Calculated properties

Ba2CaB2S6(100) in C2/m, 9.9-Å-thick slab by MS-PBEl -> conduction band minimum below the vacuum level 1.72 eV
Tl2CdGeS4(100) in I-42m, 11.5-Å-thick slab by PBEsol -> conduction band minimum below the vacuum level 4.84 eV
Tl2ReCl6(111) in Fm-3m, 5.6-Å-thick slab by PBEsol (remark: not the ground state) -> conduction band minimum below the vacuum level 4.82 eV
Ga2AlAsSe3 in Cm, (010) surface, 5.8 Å film by HSE06 (remark: doubtful: the cell's symmetry or starting geometry may have kept it from a lower structure) -> conduction band minimum below the vacuum level 4.20 eV
PbZnO2 in P4mm, two-dimensional (2D) nanosheet, 1 layer thick by r2SCAN (remark: doubtful) -> conduction band minimum below the vacuum level 3.14 eV
MgBe2P2 in P-3m1, (11-20) surface, 5.4 Å film by HSEsol -> conduction band minimum below the vacuum level 4.41 eV
CaPtAs(110) in Pmc2_1, 7.8-Å-thick slab by LDA -> conduction band minimum below the vacuum level 3.63 eV
Ag2HgI4(101) in I-42m, 11.3-Å-thick slab by GAM -> conduction band minimum below the vacuum level 4.09 eV
ZnVO3 in P-1, (001) surface, 15.0 Å film by HSE06 -> conduction band minimum below the vacuum level 3.68 eV
K2PdS2(100) in Pbam, 13.6-Å-thick slab by PBEsol -> conduction band minimum below the vacuum level 3.17 eV
Pb2CdO2I2 in C2/m, two-dimensional (2D) nanosheet, 2 monolayers by r2SCAN -> conduction band minimum below the vacuum level 3.07 eV
Na5InO4(100) in Pmmn, 11.0-Å-thick slab by PBEsol+D3(BJ) -> conduction band minimum below the vacuum level 2.10 eV
KNaZnO2(001) in C2/c, 6.7-Å-thick slab by HSE06 -> conduction band minimum below the vacuum level 1.65 eV
HgPb2Br4(110) in C2/m, 12.7-Å-thick slab by optPBE-vdW -> conduction band minimum below the vacuum level 4.07 eV
SrPo(001) in Fm-3m, 13.5-Å-thick slab by r2SCAN -> conduction band minimum below the vacuum level 2.44 eV
AgInHfS3(010) in Cmcm, 15.0-Å-thick slab by PBEsol -> conduction band minimum below the vacuum level 4.51 eV